formula  system  theory  remark  kinetic energy of the scattered Ar [eV]  fraction of incident energy retained by the reflected Ar [%]  outgoing angle of the reflected argon atom with respect to the surface normal [°]  lab-frame scattering angle of reflected Ar w.r.t. its incident direction [°]
initially bare Ru(0001), after adding 15.9 O per nm²  one impact of a neutral 25 eV Ar atom, incident along the normal, on a line that passes 0.79 Å from O 1.2 Å above the top and 0.77 Å from Ru at the top, slab at 0 K  r²SCAN molecular dynamics  not checked against measurements; one trajectory, not a mean  3.84  15.4  13  167